| Crystal | Symmetry | System | Theory | Remark | eQV_zz/h (⁵¹V) [MHz] |
|---|---|---|---|---|---|
| rutile TiO2 | P42/mnm, No. 136 | titanium-site vanadium, charge 0, spin 1/2, about C2v symmetry, nucleus: V with 6 O at 1.73 to 2.16 Å, part of the defect and with the most spin | DD-PBE0 on HSE06 geometries | not checked against measurements; its structure isn't quite that of the measured centre | -7.36 |